Computed values

ZnTiNiO4 (Imma) by DFT-HSE06 -> highest spin moment of any atom 1.698 μ_B
MgHgZnTe₃ (Cm) by DFT-PBEsol -> harmonic mean of the directional hole effective masses 0.162 mₑ, E_rel (reference: P3m1 ordering, 33% unlike pairs) 0.673 meV/atom